vdW-DF-C09 predicts that RbLi2PSe2S2 [No. 42] has an excess enthalpy over a mechanical mixture of I-42m Li2RbPS4 and I-42m Li2RbPSe4 of 1.143 meV per atom.